Computed values

Crystal & Space group & System & Method & Remark & Result \\
\hline
Ba$_2$GaSbS$_5$ & Pnma & at a temperature of 600 K & r²SCAN+rVV10 & - & κ$_L$ along a 0.82 W/m·K; lattice contribution to the b-axis thermal conductivity 0.83 W/m·K; κ$_{ph}$ ∥ c 0.78 W/m·K \\
K2MoO2S2 & C2/c & - & r²SCAN+rVV10 and r²SCAN & - & electron Fröhlich parameter α$_e$ 3.86; E$_b$ (electron polaron) 123 meV; mean LO phonon frequency ω$_{LO}$ 30 meV \\
Zn2ScSbO6 & R3 & - & r²SCAN & - & static relative permittivity 18.5 \\
Hg$_2$PO$_3$F (mercury(I) monofluorophosphate) & Ibam & - & r²SCAN & - & high-frequency dielectric constant ε$_∞$ 3.62; lattice contribution to the static dielectric constant 5.72; refractive index n 1.90; birefringence 0.381; reflectance R (hν < E$_g$) 0.097; electronic polarizability volume 13.9 Å³ per formula unit \\
CaMn$_4$Al$_8$ & I4/mmm & - & r²SCAN & - & average self-force constant of Ca 90 N/m; average self-force constant of Mn 148 N/m; average self-force constant of Al 106 N/m \\
BaMgTe$_2$O$_7$ & Ama2 & conduction-band electrons & r²SCAN + spin-orbit coupling & - & thermopower S with 1e+18 carriers/cm³ at 300 K -582 μV K⁻¹; thermopower S with 1e+19 carriers/cm³ at 300 K -383 μV K⁻¹; thermopower S with 1e+20 carriers/cm³ at 300 K -187 μV K⁻¹; thermopower S with 1e+21 carriers/cm³ at 300 K -35 μV K⁻¹ \\
CuAlTeS & I2$_1$2$_1$2$_1$ & - & r²SCAN & signs depend on the cell's orientation & piezoelectric constant e$_{14}$ -0.04 C/m²; piezoelectric constant e$_{25}$ -0.02 C/m²; piezoelectric constant e$_{36}$ -0.03 C/m² \\
Sr$_3$AcMn$_2$O$_8$ & Amm2 & - & r²SCAN+U & without LO-TO splitting & highest Γ-point phonon frequency 571 cm-1 \\
LaNiSi$_2$ & Cmcm & - & r²SCAN & - & root-mean-square displacement of La along one axis at 298 K 0.067 Å; root-mean-square displacement of Ni along one axis at 298 K 0.075 Å; root-mean-square displacement of Si along one axis at 298 K 0.079 Å \\
Ca$_2$VO$_4$ & I$\bar{4}$2d & at a temperature of 300 K & r²SCAN+U & - & heat capacity at constant volume (C$_v$) 2.18 MJ/(m³ K) \\
SrBiS$_2$F & P4/nmm & - & r²SCAN and r²SCAN+rVV10 & has imaginary modes & high-frequency dielectric constant ε$_∞$ 10.5; refractive index n 3.24; birefringence 1.431; reflectance R (hν < E$_g$) 0.279; electronic polarizability volume 20.5 Å³ per formula unit; highest polar LO phonon frequency 389 cm-1 \\
LaAlO$_3$ (lanthanum aluminate) & I4/mcm & positive charge carriers (holes) & HSE06 + spin-orbit coupling & - & thermopower S with 1e+18 carriers/cm³ at 600 K 824 μV K⁻¹; thermopower S with 1e+19 carriers/cm³ at 600 K 626 μV K⁻¹; thermopower S with 1e+20 carriers/cm³ at 600 K 429 μV K⁻¹; thermopower S with 1e+21 carriers/cm³ at 600 K 238 μV K⁻¹ \\